NbAu5 in Cmmm by AM05 → N(E) within ~0.2 eV of EF 0.865 states/eV per atom
Nb5Hf in C2/m, #12, -1.5% uniaxial strain along [100], other dimensions held by WC → N(E) within ~0.2 eV of EF 1.483 states/eV per atom
PbSi4C3Ge2 in Cm, #8 by DFT (PBEsol) → N(E) within ~0.2 eV of EF 0.112 states/eV per atom
InGa4P2Sb3 in R3m, #160, at 2 GPa by r2SCAN meta-GGA → N(E) within ~0.2 eV of EF 0.027 states/eV per atom
HfWSi2C4 in P3m1, #156 by AM05 → N(E) within ~0.2 eV of EF 0.322 states/eV per atom
rock-salt GaTe in Fm-3m, #225, +1.5% biaxial strain in the (001) plane by HSE06 hybrid DFT → N(E) within ~0.2 eV of EF 0.407 states/eV per atom, mean Fermi velocity ⟨vF⟩ 10.75 10⁵ m/s, energy relative to the unstrained structure -0.327 meV per atom, mean in-plane stress (negative in compression) 0.356 GPa
NiCu3 in Pmmm, #47 by r2SCAN meta-GGA → N(E) within ~0.2 eV of EF 0.497 states/eV per atom, mean Fermi velocity ⟨vF⟩ 4.982 10⁵ m/s
La2GaAl2Ge in P-6m2, #187 by LDA (VWN) → N(E) within ~0.2 eV of EF 0.461 states/eV per atom
Au3InSb2 in I4/mmm, #139 by SG4 → N(E) within ~0.2 eV of EF 0.415 states/eV per atom
In2SbSe in P4/mmm by r2SCAN meta-GGA → N(E) within ~0.2 eV of EF 0.306 states/eV per atom, mean Fermi velocity ⟨vF⟩ 9.954 10⁵ m/s
BaRh2GeAs in I4mm, #107, +3% biaxial strain in the (001) plane by r2SCAN+SOC → N(E) within ~0.2 eV of EF 0.580 states/eV per atom, energy relative to the unstrained structure 17.37 meV per atom, mean in-plane stress (negative in compression) 3.761 GPa
Ir2GaAl in P4/mmm, #123 by r2SCAN meta-GGA → N(E) within ~0.2 eV of EF 0.361 states/eV per atom, mean Fermi velocity ⟨vF⟩ 3.374 10⁵ m/s, Hill-averaged shear modulus GH 71.32 GPa, aggregate Young's modulus Y (VRH) 195.4 GPa, second-order elastic constant C11 298.7 GPa, second-order elastic constant C12 229.7 GPa
TaW in Cmme by HSEsol → N(E) within ~0.2 eV of EF 0.564 states/eV per atom, mean Fermi velocity ⟨vF⟩ 6.772 10⁵ m/s
W2RuAg in Cmmm, #65 by SOGGA11 → N(E) within ~0.2 eV of EF 0.663 states/eV per atom
ZrPtZn2 in Cmcm, #63 by DFT-LDA → N(E) within ~0.2 eV of EF 0.346 states/eV per atom
IrPt in P4/nmm, #129, on the lattice of FePt by HSE06 hybrid DFT (remark: doubtful: it relaxed to a cell whose proportions differ from the given one's by over 8%) → N(E) within ~0.2 eV of EF 0.930 states/eV per atom, mean Fermi velocity ⟨vF⟩ 4.378 10⁵ m/s